crystal & system & functional & remark & surface formation energy [J/m^2] \\
\hline
trirutile-type magnesium tantalate & (001) face, 13.8 Å film & LDA & doubtful: it includes the strain energy of another functional's geometry & 2.67 \\